1. α-cristobalite SiO2(101) with 4.9 single silanols per nm², band of the symmetric C-H stretch of CH3 bonded to Si (2 modes per cell) at the reacting site after the step O-H* + SiMe3(NEt2) → O-SiMe2(NEt2)* + CH4, 1.6 nm² cell: rev-vdW-DF2 (remark: such values missed their lab check in r2SCAN+rVV10; the product may have lower forms) harmonic wavenumber (intensity-weighted mean) 2939 cm-1
2. β-Si3N4(10-10) with 4.5 NH2 and 4.5 NH per nm², band of the bend of NH bonded to two Si (one mode per cell) at the reacting site after the step N-H* + SiMe3(NMe2) → N-SiMe3* + HNMe2, 1.3 nm² cell: HSE06-D3(BJ) (remark: such values missed their lab check in r2SCAN+rVV10; the product may have lower forms) harmonic wavenumber 1299 cm-1
3. hydroxylated monoclinic HfO$_2$($\bar{1}$11) slab carrying 2.3 bridging and 2.3 terminal OH groups per square nanometer, band of the bend of OH bonded to two Hf (the higher in wavenumber of 2 such; one mode per cell) at the reacting site after the step O-H* + MoF6 → O-MoF5* + HF, 1.3 nm² cell: r2SCAN+rVV10 (remark: such values missed their lab check in r2SCAN+rVV10; other bonds also changed, which the equation doesn't show; the product may have lower forms) harmonic wavenumber 1058 cm-1, harmonic wavenumber with D in place of H 767 cm-1
4. Ir(111) covered by a quarter monolayer of fcc-hollow O in a (2×2) structure, band of the antisymmetric Ru-C stretch of CH bonded to two C and Ru (4 modes per cell) at the reacting site after the step RuCp2 → C10H9Ru* + H* (RuCp2 dissociates at a C-H bond of a ring), 1.0 nm² cell: rev-vdW-DF2 (remark: such values missed their lab check in r2SCAN+rVV10; the product may have lower forms) harmonic wavenumber (intensity-weighted mean) 385 cm-1